Compound, Symmetry, System, Functional, Remark, Result
the reaction Ni(tmeda)Cl2* → Ni(tmeda)Cl* + Cl* on Ni/Si-terminated NiSi(111), -, tmeda: tetramethylethylenediamine, rev-vdW-DF2, it probably has a faster way to split; further bonds break past the saddle, transition-state Ni–Cl bond length for the bond being broken 3.20 Å; modulus of the imaginary harmonic frequency of the transition structure on a rigid slab 37 cm^-1; net atomic Bader charges summed over the adsorbate in the transition state -0.68 e; zero-point energy contribution to the forward activation barrier -0.01 eV
amorphous InGaZnO₄ quenched at 3 K/ps, -, "In atom (bonded to 6 O at 2.07 to 2.29 Å), defect-free, melt-quenched sample 3", r2SCAN with semicore states, "such values missed their lab check, which had only other elements; a learned potential made the glass", indium-115 quadrupolar coupling C_Q 217 MHz
amorphous In-Ga-Zn oxide (In:Ga:Zn = 5:1:3), -, "In atom (bonded to 5 O at 2.06 to 2.22 Å), defect-free, quenched sample 4", LAK on r2SCAN geometries, "such values missed their lab check, which had only other elements; a learned potential made the glass; the sign means little, as η is near 1", indium-115 quadrupolar coupling C_Q 265 MHz
Si2N2O, Cmc21, "Ti on Si's site, charge -2, spin 1, about C1 symmetry, nucleus: Si with 1 O at 1.64 Å and 3 N at 1.65 to 1.75 Å, 3.07 Å from the atom with the most spin", HSE06 hybrid DFT, this charge is never the stable one; the ground state is unsure, Voronoi atomic spin population ρ 0.011 electrons; Ns↑ − Ns↓ in the atom's PAW sphere 0.005 electrons; Np↑ − Np↓ in the atom's PAW sphere 0.004 electrons; d-orbital spin population in the atom's PAW sphere 0.002 electrons
bare Cu(111) against SiOCH (modelled by methylated amorphous SiO₂ with 2.8 Si-CH₃ and 1.4 OH per nm²), -, "initial uptake of RuO4 after the inhibitor hexafluoroacetylacetone (enol) (100 Pa; a full layer wherever it stays), p_precursor = 10 Pa", transition-state theory on rev-vdW-DF2//r2SCAN+rVV10 (no better than guessing on published processes), "this method missed its lab check on sticking probabilities; first steps on ideal surfaces, not a film's selectivity; one patch of a glass that a learned potential made; the slab may have a lower form; this approach missed its lab check on selectivity; uptake on Cu(111) may be too high; uptake on SiOCH may be too low", log10 of the ratio of the uptake rate on Cu(111) to that on SiOCH at 150 °C 13.8; log10 of the ratio of the uptake rate on Cu(111) to that on SiOCH at 250 °C 11.9; log10 of the ratio of the uptake rate on Cu(111) to that on SiOCH at 350 °C 10.6
the aqueous cleavage of the Ge-Si bond of GeH(GeH3)(SiH3)-SiH3 (a cluster model of SiGe) by HF, -, "3 further explicit waters, etchant at 1 mol/L, direct path with no adduct", ωB97M-V/SMD//B3LYP-D4, this method missed its lab check; the change with temperature is unreliable; ωB97M-V's barriers for Ge and SiGe are far above those from measured etch rates, "ΔG‡ at 80 °C (maximum rise in G from the reactants or any prior minimum) 186.8 kJ mol⁻¹; log₁₀(k_TST/s⁻¹) per bond (80 °C, [etchant] = 1 M) -14.8"
hydrogenated amorphous carbon (a-C:H) with 36% H (modelled as C96H54), -, "reaction C=C + HF → C(F)-CH of one molecule with one C=C bond, at one 1.34 Å bond picked for a low transition state, with the attacked C bonded to 3 C, and the double bond's other C to 1 H and 2 C at angles of 116° and 128° to the bond", r2SCAN on r2SCAN+rVV10 geometries, the same calculation in r2SCAN+rVV10 missed its lab check on reaction energies; the glass is a bond-switching model, reaction energy relative to the gas-phase molecule and the pristine glass (negative = exothermic) -0.68 eV
zirconium mononitride, No. 225, -, RPBE on rescaled r2SCAN geometries, not checked against measurements, bulk ballistic G/A along [11̄0] (T = 300 K) 1.11 ×10¹⁵ S/m²
boron carbide, No. 8, aluminum interstitial (Alᵢ), r2SCAN meta-GGA, -, "nearest-neighbour Al–C distance, charge state +3 1.88 Å; nearest-neighbour Al–C distance, charge state +2 1.89 Å; nearest-neighbour Al–B distance, charge state +1 1.91 Å; nearest-neighbour Al–C distance, charge state -1 1.92 Å; nearest-neighbour Al–C distance, charge state -2 1.94 Å"
monoclinic ZrO2, P21/c, "Os on Zr's site, net spin 2 μB at charge +2 and 3 μB at charge +1", r2SCAN meta-GGA, "a lower electronic state was found; the carrier changes its orbital on the way; from an extrapolated curve; such barriers missed their lab check, and real ones can be far lower", classical barrier for electron capture at charge state +2 (configuration-coordinate diagram) 0.83 eV
gas-phase reaction Cu(dmae) → Cu + dmae, -, dmae: 2-dimethylaminoethoxo, ωB97M-V//PBE0-D3(BJ), not checked against measurements, "BDE_298 302.2 kJ mol⁻¹; free energy change ΔG for the reaction at 298 K, 1 bar 260 kJ mol⁻¹; free energy change ΔG for the reaction at 500 K, 1 bar 231 kJ mol⁻¹; free energy change ΔG for the reaction at 700 K, 1 bar 202 kJ mol⁻¹"
diamond cubic silicon, -, "carbon-vacancy complex (CSi–VSi), ground-state structure at each charge state q", HSE06 hybrid DFT, -, "min eig(Pij), elastic dipole tensor, q = -1, EF − E_VBM = 0 (positive for expansion) -36.2 eV; second-largest principal value of the elastic dipole tensor Pij at q = -1 with the Fermi level at the valence band edge (positive sign for expansion) -18.9 eV; largest eigenvalue of the defect force-dipole tensor at charge -1, with the Fermi level at the valence band edge (positive when the defect expands the lattice) -4.7 eV"